First-principles data

Calculations on Si–O bond cleavage in Si(OH)3-OAl(OH)2(H2O) (aluminum silicate cluster model) by HF in aqueous solution (3 additional explicit water molecules, 1 M etchant, associative pathway, not the lowest path found) with PBE0-D3(BJ)/SMD//B3LYP-D4 (remark: this method missed its lab check; the metal has fewer neighbors than in many solids, so may react far more easily than its film; the metal may hold too few waters; forms with a further bridge, which can be much lower, were left out) yield a largest free energy barrier at 25 °C measured from the reactants or any preceding minimum of 73.0 kJ mol⁻¹.
With r2SCAN-D4/SMD//B3LYP-D4, we obtain for H3PO4-assisted hydrolysis of the Si–O bond in Si(OH)3-OSn(OH)3 (tin silicate cluster model) in aqueous solution (with 3 extra explicit water molecules and 1 M etchant, via an associative route) (remark: this method missed its lab check; the metal has fewer neighbors than in many solids, so may react far more easily than its film; the metal may hold too few waters; forms with a further bridge, which can be much lower, were left out) a largest free energy barrier at 25 °C measured from the reactants or any preceding minimum of 65.2 kJ mol⁻¹ and a decadic logarithm of the Eyring–Polanyi rate per bond in s⁻¹ at 25 °C with etchant at 1 mol dm⁻³ of 1.4.
Calculations on the reaction in which solvent water hydrolyzes the Nb–N bond of a NbO(OH)2-NHNbO(OH)2 cluster mimicking an oxidized niobium nitride surface (hydrolyzed in pure water, 3 more waters included explicitly) with ωB97M-V/SMD//B3LYP-D4 (remark: this method missed its lab check; the metal has fewer neighbors than in many solids, so may react far more easily than its film; the metal may hold too few waters; ωB97M-V's barriers on metals are below measured ones; forms with a further bridge, which can be much lower, were left out) yield a largest free energy barrier at 25 °C measured from the reactants or any preceding minimum of 24.0 kJ mol⁻¹ and a base-10 logarithm of the per-bond Eyring rate (s⁻¹) in neat water at 25 °C of 8.6.
Calculations on the aqueous cleavage of the B-O bond of [B(OH)F2-OSiH3]⁻ (a cluster model of borosilicate glass) by water (helped by H3PO4) (1 M etchant, +3 explicit H2O, dissociative route) with LC-ωPBE-D3(BJ)/SMD//B3LYP-D4 (remark: this method missed its lab check) yield a largest free energy barrier at 25 °C measured from the reactants or any preceding minimum of 77.9 kJ mol⁻¹ and a decadic logarithm of the Eyring–Polanyi rate per bond in s⁻¹ at 25 °C with etchant at 1 mol dm⁻³ of -0.9.
Calculations on Si-O bond breaking by HF (aqueous, SiO_xN_y cluster model Si(NHSiH3)2(OH)-OSiH3) (3 additional explicit water molecules, 1 M etchant, associative pathway, not the lowest path found) with r2SCAN-D4/SMD//B3LYP-D4 (remark: this method missed its lab check) yield a largest free energy barrier at 25 °C measured from the reactants or any preceding minimum of 50.4 kJ mol⁻¹.
Calculations on the aqueous cleavage of the Si-O bond of SiF2-O in the ring SiF2O(SiH2O)4 (a cluster model of SiO2) by water (neat H₂O, associative path, 3 added explicit H₂O) with ωB97M-V/SMD//B3LYP-D4 (remark: this method missed its lab check) yield a largest free energy barrier at 25 °C measured from the reactants or any preceding minimum of 41.0 kJ mol⁻¹ and a base-10 logarithm of the per-bond Eyring rate (s⁻¹) in neat water at 25 °C of 5.6.
With ωB97M-V/C-PCM//B3LYP-D4, we obtain for aqueous acid attack by H3O⁺ on cluster-modeled SiCN (Si(CH3)(OH)2-NHSiH3) with hydrolytic Si-N bond rupture (with 3 extra explicit water molecules and 1 M etchant, via an associative route) (remark: this method missed its lab check; ωB97M-V's Si-N barriers are far below those from measured etch rates) a largest free energy barrier at 25 °C measured from the reactants or any preceding minimum of 38.9 kJ mol⁻¹ and a decadic logarithm of the Eyring–Polanyi rate per bond in s⁻¹ at 25 °C with etchant at 1 mol dm⁻³ of 6.0.
With PBE0-D3(BJ)/SMD//B3LYP-D4, we obtain for the aqueous Zr(OH)2F-OZr(OH)3 + HF + H3O⁺ reaction (Zr–O cleavage, ZrO2 cluster model) (+3 explicit H2O, 1 M etchant in already associated form, alternative to the lowest route found, entering ligand binds the metal first) (remark: this method missed its lab check; the metal has fewer neighbors than in many solids, so may react far more easily than its film; the metal may hold too few waters; ωB97M-V's barriers on metals are below measured ones; forms with a further bridge, which can be much lower, were left out) a largest free energy barrier at 25 °C measured from the reactants or any preceding minimum of 55.6 kJ mol⁻¹.
Calculations on the aqueous cleavage of the Si-N bond of Si(NH2)3-NHSiH3 (a cluster model of silicon nitride) by H2O2 (keeping its O-O bond) (with 3 extra explicit water molecules and 1 M etchant, via an associative route) with ωB97M-V/SMD//B3LYP-D4 (remark: this method missed its lab check; ωB97M-V's Si-N barriers are far below those from measured etch rates) yield a largest free energy barrier at 25 °C measured from the reactants or any preceding minimum of 54.5 kJ mol⁻¹, a decadic logarithm of the Eyring–Polanyi rate per bond in s⁻¹ at 25 °C with etchant at 1 mol dm⁻³ of 3.2 and a common logarithm of the per-bond second-order rate constant k2 in L mol⁻¹ s⁻¹ (Eyring theory, 25 °C, infinite dilution) of 3.2.
Calculations on the aqueous cleavage of the Si-Si bond of SiH2(OH)-SiH2PH2 (a cluster model of phosphorus-doped silicon) by HF2⁻ (3 further explicit waters, etchant at 1 mol/L, an alternative to the lowest path found, associative path) with DLPNO-CCSD(T)/CBS//B3LYP-D4 plus ωB97M-V/SMD solvation (remark: this method missed its lab check) yield a largest free energy barrier at 25 °C measured from the reactants or any preceding minimum of 70.5 kJ mol⁻¹.
Calculations on the breaking of the Si-N bond by H2F3⁻(aq) in SiN_x modeled as the cluster Si(OH)3-N(SiH3)2 (with 3 extra explicit water molecules and 1 M etchant, via an associative route) with PBE0-D3(BJ)/SMD//B3LYP-D4 (remark: this method missed its lab check; ωB97M-V's Si-N barriers are far below those from measured etch rates) yield a largest free energy barrier at 25 °C measured from the reactants or any preceding minimum of 58.9 kJ mol⁻¹ and a decadic logarithm of the Eyring–Polanyi rate per bond in s⁻¹ at 25 °C with etchant at 1 mol dm⁻³ of 2.5.
With PBE0-D3(BJ)/SMD//B3LYP-D4, we obtain for the aqueous cleavage of the Si-O bond of Si(CH=CH2)(OH)2-OSiH3 (a cluster model of a low-k film or a silane's monolayer) by HF2⁻ (with 3 extra explicit water molecules and 1 M etchant, via an associative route) (remark: this method missed its lab check) a largest free energy barrier at 25 °C measured from the reactants or any preceding minimum of 53.5 kJ mol⁻¹ and a decadic logarithm of the Eyring–Polanyi rate per bond in s⁻¹ at 25 °C with etchant at 1 mol dm⁻³ of 3.4.
Calculations on the aqueous cleavage of the Si-O bond of Si(CH3)(OH)2-OSiH3 (a cluster model of a low-k organosilicate) by water (helped by NH4⁺) (with 3 extra explicit water molecules and 1 M etchant, via an associative route) with ωB97M-V/C-PCM//B3LYP-D4 (remark: this method missed its lab check) yield a largest free energy barrier at 25 °C measured from the reactants or any preceding minimum of 121.7 kJ mol⁻¹ and a decadic logarithm of the Eyring–Polanyi rate per bond in s⁻¹ at 25 °C with etchant at 1 mol dm⁻³ of -8.5.
With LC-ωPBE-D3(BJ)/SMD//B3LYP-D4, we obtain for the aqueous-phase oxidation of Si(SiH3)2(OH)-SiH3 (a model cluster for silicon) by HO2⁻ at the Si-Si bond (1 further explicit water, etchant at 1 mol/L, multistep oxidation) (remark: this method missed its lab check; with so few waters the separated reactants lie too high, so the etchant seems too reactive) a largest free energy barrier at 25 °C measured from the reactants or any preceding minimum of 29.6 kJ mol⁻¹ and a decadic logarithm of the Eyring–Polanyi rate per bond in s⁻¹ at 25 °C with etchant at 1 mol dm⁻³ of 7.6.
Calculations on the aqueous cleavage of the Si-O bond of Si(OH)2-O in the ring Si(OH)2O(SiH2O)4 (a cluster model of SiO2) by HF with H3O⁺ (reactants plus 3 explicit H2O, preformed etchant complex conc. 1 M, associative mechanism) with ωB97M-V/C-PCM//B3LYP-D4 (remark: this method missed its lab check) yield a largest free energy barrier at 25 °C measured from the reactants or any preceding minimum of 76.7 kJ mol⁻¹ and a per-bond log10 TST rate (rate in s⁻¹) for 1 M preassociated etchant at T = 25 °C of -0.7.
With LC-ωPBE-D3(BJ)/SMD//B3LYP-D4, we obtain for hydrolytic cleavage of the boron–oxygen bond of the B2O3 model compound B(OH)2-OB(OH)2 by H2O in an aqueous medium (neat H₂O, associative path, 3 added explicit H₂O) (remark: this method missed its lab check) a largest free energy barrier at 25 °C measured from the reactants or any preceding minimum of 49.0 kJ mol⁻¹ and a base-10 logarithm of the per-bond Eyring rate (s⁻¹) in neat water at 25 °C of 4.2.